Simulation summary

Within GW (G₀W₀@r2SCAN), tetragonal Cs2TaSI5 [I4mm] is found to have a calculated maximum bandgap in the neighbourhood of the Fermi energy of 2.581 eV and a calculated electronic gap between occupied and empty levels of 2.581 eV.
Within DFT (r2SCAN), Ag substituting for Zn in Mg2CdZnO4 [P-4m2] (1 in 8) is found to have a calculated maximum bandgap in the neighbourhood of the Fermi energy of 0.956 eV and a calculated electronic gap between occupied and empty levels of 0.366 eV.
Within DFT (r2SCAN), the neutral point defect V_Sr in tetragonal strontium metatantalate [P4/mmm] (36-atom host supercell, chemical potentials taken from the elemental phases) is found to have a ΔE_f of 10.12 eV.
The (10-10) face of hexagonal TiMoSi [P-62m] (17.8 Å thick) was studied in DFT (r2SCAN), where its ⟨d_NN⟩ equals 2.527 Å, its film thickness t from the outermost nuclear positions equals 16.22 Å and its minimum distance between any two atoms equals 2.428 Å.
Ti8SnGeN4O2 [Imm2] was studied in DFT-PBEsol, where its calculated bandgap equals 0.00 eV.
Within hybrid DFT (HSE06), B substituting for C (site 4 of 4) in Ta7NbC8 [P2/m] (1 in 16) is found to have a near-Fermi-level density of states (DOS, window half-width ≈ 0.4 eV) of 0.263 states/eV per atom.
Within BLYP, the point defect Ge_O (6-fold site) in A-type lanthanum oxide (site fraction 1/18) is found to have a net μ_spin per cell of 2 Bohr magnetons and a largest on-site spin moment of 0.932 Bohr magnetons.
Within HISS, the (100) face of orthorhombic Cs3VO2S2 [Imm2] (6.5 Å thick) is found to have a valence band maximum below the vacuum level of 4.80 eV.
Within DFT (r2SCAN), the (100) surface of HfCoSi3 [Cmmm] (5.7 Å film) is found to have a ⟨d_NN⟩ of 2.326 Å, a film thickness t from the outermost nuclear positions of 4.111 Å and a minimum distance between any two atoms of 2.143 Å.
Within r2SCAN+D3(BJ)-ATM, the neutral point defect Si_Zr in tetragonal ZrRu2Si2 [I4/mmm] (25-atom host supercell, chemical potentials taken from the elemental phases) (remark: doubtful: it includes the strain energy of another functional's geometry) is found to have a ΔE_f of 3.99 eV.
The neutral point defect V_Cu in cubic MgScNiCu [F-43m] (32-atom supercell) was studied in DFT-PBEsol, where its near-Fermi-level density of states (DOS, window half-width ≈ 0.4 eV) equals 0.677 states/eV per atom.
The point defect Pb_Ga in tetragonal InGaAsSb [P-4m2] (12.5% Pb-doped) was studied in DFT (r2SCAN), where its lattice parameter a equals 4.368 Å, its c-axis length equals 12.34 Å, its average nearest-neighbor distance at the 4-coordinate dopant site equals 2.847 Å and its volume change per atom equals 2.452 %.